When BaCa2LaNi [P4/mmm] is calculated with DFT (r2SCAN), the Re(ε) at 633 nm is -2.5 and the imaginary part of the dielectric constant at a wavelength of 633 nm is 15.

We ran DFT (r2SCAN) on AgZnAl [Imm2] and found that its Re(ε) at 633 nm is -21 and its imaginary part of the dielectric constant at a wavelength of 633 nm is 21.

When CaNiSi [P2_1/c] is calculated with DFT (r2SCAN), the Re(ε) at 633 nm is -1.2 and the imaginary part of the dielectric constant at a wavelength of 633 nm is 17.

When SrMg2PtIn [I4mm] is calculated with DFT (r2SCAN), the Re(ε) at 633 nm is -11 and the imaginary part of the dielectric constant at a wavelength of 633 nm is 9.4.

We ran DFT (r2SCAN) on ZrNiPt2 [P4/mmm] and found that its Re(ε) at 633 nm is 15 and its imaginary part of the dielectric constant at a wavelength of 633 nm is 36.

When TiNbRh2 [P4/mmm] is calculated with DFT (r2SCAN), the Re(ε) at 633 nm is -1.8 and the imaginary part of the dielectric constant at a wavelength of 633 nm is 30.

We ran DFT (r2SCAN) on NbVRh [Imma] and found that its Re(ε) at 633 nm is 0.95 and its imaginary part of the dielectric constant at a wavelength of 633 nm is 35.

We ran DFT (r2SCAN) on NpOS [P4/nmm] and found that its Re(ε) at 633 nm is 8.0 and its imaginary part of the dielectric constant at a wavelength of 633 nm is 5.7.

When YCu6Ga6 [Immm] is calculated with DFT (r2SCAN), the Re(ε) at 633 nm is -2.9 and the imaginary part of the dielectric constant at a wavelength of 633 nm is 26.

We ran DFT (r2SCAN) on La3Ni3Sb4 [I-43d] and found that its Re(ε) at 633 nm is 9.9 and its imaginary part of the dielectric constant at a wavelength of 633 nm is 14.

We ran DFT (r2SCAN) on TiNiGa [P6_3/mmc] and found that its Re(ε) at 633 nm is 0.13 and its imaginary part of the dielectric constant at a wavelength of 633 nm is 18.

When Ba2MgIn3Ge4 [P-4m2] is calculated with DFT (r2SCAN), the Re(ε) at 633 nm is 8.0 and the imaginary part of the dielectric constant at a wavelength of 633 nm is 20.

We ran DFT (r2SCAN) on La6Ru2Zn [C2/m] and found that its Re(ε) at 633 nm is -4.0 and its imaginary part of the dielectric constant at a wavelength of 633 nm is 22.

When La6Zn5 [Immm] is calculated with DFT (r2SCAN), the Re(ε) at 633 nm is -6.8 and the imaginary part of the dielectric constant at a wavelength of 633 nm is 21.

When Ta5Mo3 [C2/m] is calculated with DFT (r2SCAN), the Re(ε) at 633 nm is -0.97 and the imaginary part of the dielectric constant at a wavelength of 633 nm is 22.

When CoNi2AuN [P4/mmm] is calculated with DFT (r2SCAN), the Re(ε) at 633 nm is 1.7 and the imaginary part of the dielectric constant at a wavelength of 633 nm is 17.

When Ba2Cd3In [Cm] is calculated with DFT (r2SCAN), the Re(ε) at 633 nm is -5.8 and the imaginary part of the dielectric constant at a wavelength of 633 nm is 17.

We ran DFT (r2SCAN) on Ba2IrPdIn4 [Amm2] and found that its Re(ε) at 633 nm is -3.5 and its imaginary part of the dielectric constant at a wavelength of 633 nm is 14.

When pentaniobium trisilicide [I4/mcm] is calculated with DFT (r2SCAN), the Re(ε) at 633 nm is 1.2 and the imaginary part of the dielectric constant at a wavelength of 633 nm is 25.

We ran DFT (r2SCAN) on MoAlB4 [Immm] and found that its Re(ε) at 633 nm is 4.0 and its imaginary part of the dielectric constant at a wavelength of 633 nm is 10.

When Hf3Zn5 [Cmcm] is calculated with DFT (r2SCAN), the Re(ε) at 633 nm is -6.7 and the imaginary part of the dielectric constant at a wavelength of 633 nm is 15.

When LaRhCu2 [Pmmn] is calculated with DFT (r2SCAN), the Re(ε) at 633 nm is 0.40 and the imaginary part of the dielectric constant at a wavelength of 633 nm is 19.

We ran DFT (r2SCAN) on AgZn7Al12 [R-3] and found that its Re(ε) at 633 nm is -50 and its imaginary part of the dielectric constant at a wavelength of 633 nm is 19.

When Pd2AuAl2 [P4/mbm] is calculated with DFT (r2SCAN), the Re(ε) at 633 nm is 0.42 and the imaginary part of the dielectric constant at a wavelength of 633 nm is 12.

When ZrMo [Imma] is calculated with DFT (r2SCAN), the Re(ε) at 633 nm is 4.2 and the imaginary part of the dielectric constant at a wavelength of 633 nm is 26.

When TaNb2V [P4/mmm] is calculated with DFT (r2SCAN), the Re(ε) at 633 nm is -2.5 and the imaginary part of the dielectric constant at a wavelength of 633 nm is 23.

We ran DFT (r2SCAN) on Sr4Au2Zn [R-3m] and found that its Re(ε) at 633 nm is -2.0 and its imaginary part of the dielectric constant at a wavelength of 633 nm is 6.0.

When MgPt2Zn2Ga2 [R-3m] is calculated with DFT (r2SCAN), the Re(ε) at 633 nm is -12 and the imaginary part of the dielectric constant at a wavelength of 633 nm is 8.7.

We ran DFT (r2SCAN) on CrNiPt2 [I4/mmm] and found that its Re(ε) at 633 nm is -6.1 and its imaginary part of the dielectric constant at a wavelength of 633 nm is 20.

When ZrCu6Al6 [Immm] is calculated with DFT (r2SCAN), the Re(ε) at 633 nm is -1.1 and the imaginary part of the dielectric constant at a wavelength of 633 nm is 20.

When LaIrSiH [P4/nmm] is calculated with DFT (r2SCAN), the Re(ε) at 633 nm is 9.9 and the imaginary part of the dielectric constant at a wavelength of 633 nm is 13.

When ScHCl [R-3m] is calculated with r2SCAN+rVV10, the Re(ε) at 633 nm is 3.5 and the imaginary part of the dielectric constant at a wavelength of 633 nm is 8.7.